Computed values

LaCuO₃ [Ama2, #40]
functional: PBEsol
electron band mass: 2.75 m0

Ga₅As₃Se₃ [Pmm2, #25]
functional: HISS
electron band mass: 0.13 m0